formula	symmetry	system	method	remark	result
Pb2Sn2SSe3	Pmm2, no. 25	-	DFT (r2SCAN)	-	lowest zone-centre optic mode frequency (negative when imaginary) -109.9 cm^-1
TaNb2B6	R-3m, no. 166	-	DFT-PBEsol	-	average volume per atom 9.1 Å³/atom
NaAlAsH	P63mc, no. 186	-	DFT (LDA)	-	computed smallest valence-to-conduction band gap at the same k-point 2.392 eV
NbRuCo2	P4/mmm, no. 123	-	hybrid DFT (HSE06)	-	mean density of states in a window of roughly ±0.2 eV centred on E_F 0.549 states/eV per atom; mean Fermi speed 5.044 10⁵ m/s; modulus of rigidity (Hill average) 151.7 GPa; E_VRH 384.8 GPa; elastic tensor component C11 421.8 GPa; elastic tensor component C12 241.6 GPa
Cu2CdSnSeSTe2	Cm, no. 8	-	SCAN	doubtful: it includes the strain energy of another functional's geometry	formation energy from the elements -0.31 eV/atom
Fe3Ge	Fm-3m	-	CHGNet 0.3.0 (machine-learned potential)	-	lowest zone-centre optic mode frequency (negative when imaginary) 71.10 cm^-1
KNa2BiBr6	R3, no. 146	under biaxial strain of +0.8% in the (0001) plane	hybrid DFT (HSE06)	-	lowest zone-centre optic mode frequency (negative when imaginary) 42.98 cm^-1
TaNbGe	Fmmm	+1% uniaxial strain along [001]	hybrid DFT (HSE06)	-	mean density of states in a window of roughly ±0.2 eV centred on E_F 0.483 states/eV per atom; strain energy 1.302 meV atom⁻¹; applied uniaxial stress (σ > 0 for tension) 2.754 GPa